KLiO (I4/mmm) by AK13 -> me* 1.12 m_e
NiAs2 (nickel diarsenide) (C2/c) by DFT (LDA) (remark: doubtful: the gap is so narrow that the bands may be inverted) -> me* 0.16 m_e
Ba2ZrS2Se2 (I4/mmm) by TASK (remark: doubtful) -> me* 0.31 m_e
MgY2GeN4 (I-42m) by M11-L -> me* 0.32 m_e
Cs2BiOF5 (I4mm) by DFT-r2SCAN -> me* 1.28 m_e
Li12Sb3As (Pm-3m) by DFT (LDA) -> me* 0.35 m_e
K2SrSnS4 (I-42m) by DFT-r2SCAN -> me* 0.43 m_e
ordered Ba0.25Sr0.75CaSn (Pm) by DFT-PBEsol (remark: doubtful: the gap is so narrow that the bands may be inverted) -> me* 0.17 m_e
CsAgPo (P4/nmm) by DFT-r2SCAN -> me* 0.13 m_e
PdPbF6 (R-3) by MS2 -> me* 1.27 m_e
RaAuSeF (P4/nmm) by EV93 -> me* 0.26 m_e
Li3Lu2ScTe6 (P-31m) by rMS-RPBEl -> me* 0.55 m_e
LaPtBiO6 (P312) by HISS -> me* 0.80 m_e
BeCd3Se2Te2 (Cmm2) by DFT-r2SCAN -> me* 0.13 m_e
Rb2LaBiS4 (P2/m) by DFT-r2SCAN -> me* 0.43 m_e
YCuOTe (P4/nmm) by mTASK -> me* 1.38 m_e